PdSi2 (space group Pnnm) by MACE-MPA-0 (machine-learned potential) => cell volume per atom 16.1 Å3/atom
titanium orthosilicate (TiSiO4) (space group F-43m), +3% biaxial strain in the (001) plane by PBE0 => theoretical min. direct gap 6.460 eV
IrPd5As (space group P4/mmm) by MS-B86bl => theoretical band-gap energy 0.00 eV
BaMg2O3 (space group Immm) by WC => cell volume per atom 13.3 Å3/atom
NbZr5 (space group C2/m) by GGA-PBEsol (remark: without LO-TO splitting) => highest-frequency Γ mode without LO–TO splitting 175 cm⁻¹
HfSe2Br2 (space group C2/m) by PET-OMAD-S+D3(BJ) (machine-learned potential) => E_form -1.23 eV/atom
CdHgS8Zn6 (space group P3m1) by GGA-PBEsol => conduction-band effective mass 0.16 m₀
CsH4PdRb (space group P-4n2) by TPSS (remark: doubtful: it includes the strain energy of another functional's geometry) => enthalpy of mixing ΔH_mix from the P42/mnm end members Cs2PdH4 and Rb2PdH4 5.085 meV atom⁻¹
C2SiV (space group Pmn21) by r²SCAN => bulk resistivity at room temperature 99.1 micro-ohm cm
AlTa4W5 (space group P4/mmm), +1% biaxial strain in the (001) plane by SevenNet-0 (machine-learned potential) => strain energy 1.939 meV atom⁻¹, mean in-plane stress σ_∥ (positive = tensile) 1.891 GPa
InS3Si (space group C2/m) by DFT-LDA => cell volume per atom 20.9 Å3/atom
RhNiAl2 (space group P4/mmm) by optB86b-vdW => theoretical band-gap energy 0.00 eV
MnPtSe4 (space group P-1) by HSE => largest single-site spin moment (m_max) 3.793 μ_B
Bi2Cs2O5 (space group P1) by GGA-PBEsol (remark: doubtful) => cell volume per atom 23.1 Å3/atom
Ta2CN (space group P3m1), -3% biaxial strain in the (0001) plane by optPBE-vdW => cell volume per atom 13.3 Å3/atom
AgCu2Ni2Pd (space group Cmmm) by MACE-MPA-0 (machine-learned potential) => lowest zone-center optical phonon frequency (negative if imaginary) -70.29 cm⁻¹